Computed values

ScPd5S (P4/mmm), neutral S vacancy, 28-atom cell | HSE12 | density of states N(E) averaged over approximately EF ± 0.4 eV 0.251 states/eV per atom
Y3GeTe2 (C2/m, no. 12) | HSEsol | density of states N(E) averaged over approximately EF ± 0.4 eV 0.271 states/eV per atom
Mn3Fe3Ge2 (P-6m2, no. 187) | r²SCAN | density of states N(E) averaged over approximately EF ± 0.4 eV 0.726 states/eV per atom | spin polarisation of the electronic states near the Fermi level -33.65 % | max. atomic spin moment ms 3.386 μ_B
TiV5W2 (I4/mmm, no. 139) | TM | density of states N(E) averaged over approximately EF ± 0.4 eV 1.404 states/eV per atom
KRuO3 (R-3m, no. 166), Fe_{Ru} center, 1-in-8 replacement | PBEsol | density of states N(E) averaged over approximately EF ± 0.4 eV 0.340 states/eV per atom | spin polarisation of the electronic states near the Fermi level -6.11 % | net spin magnetization integrated over the cell 1.295 μ_B | max. atomic spin moment ms 1.062 μ_B
Ag2La4HgSn (Pmmm, no. 47) | HSE06 | density of states N(E) averaged over approximately EF ± 0.4 eV 0.736 states/eV per atom
L12 scandium trialuminide (Pm-3m, no. 221), V_{Al}[0] center, supercell of 32 atoms | r²SCAN | density of states N(E) averaged over approximately EF ± 0.4 eV 0.327 states/eV per atom
hexagonal trinickel nitride, P_{N} center, P doping level: 16.7% | HSE06 | density of states N(E) averaged over approximately EF ± 0.4 eV 0.378 states/eV per atom
Mg2FeCo3 (R-3m), Zn substituting for Co, 1 in 12 | HISS (remark: doubtful: the result may owe much to the strain of another method's geometry) | density of states N(E) averaged over approximately EF ± 0.4 eV 0.248 states/eV per atom | spin polarisation of the electronic states near the Fermi level 0.84 % | net spin magnetization integrated over the cell 30.37 μ_B | max. atomic spin moment ms 3.103 μ_B
GeSi6C (Amm2, no. 38), Bi_{Ge} center, 1-in-4 replacement | HSE06 | density of states N(E) averaged over approximately EF ± 0.4 eV 0.100 states/eV per atom
calcium-intercalated graphite (CaC6), Zr_{Ca} center, 1-in-8 replacement | vdW-DF2 | density of states N(E) averaged over approximately EF ± 0.4 eV 0.195 states/eV per atom
Ti2Ge (P31m) | LDA | density of states N(E) averaged over approximately EF ± 0.4 eV 0.770 states/eV per atom
TiCo2P2 (P-3m1), Fe substituting for Co, 25% Fe | HSE06 | density of states N(E) averaged over approximately EF ± 0.4 eV 0.413 states/eV per atom
CaCo4Sn6 (I-42m) | HSE06 | density of states N(E) averaged over approximately EF ± 0.4 eV 0.294 states/eV per atom
Sr3Rh2Zn (R-3c, no. 167), Ca_{Sr} center, 1-in-12 replacement | AM05 | density of states N(E) averaged over approximately EF ± 0.4 eV 0.458 states/eV per atom
Hf4SnC2Bi (P-6m2, no. 187) | vdW-DF3-opt2 (remark: doubtful) | density of states N(E) averaged over approximately EF ± 0.4 eV 0.398 states/eV per atom